Simulation summary

According to DFT-PBEsol, Sr3Zn6SbAs5 (space group P31m) has an enthalpy of mixing ΔH_mix from the P-3m1 end members SrZn2Sb2 and SrZn2As2 of 8.629 meV per atom.